Simulation summary

* Cs3AgS2 in R-3c: HSE06 hybrid DFT calculated band gap Eg 3.11 eV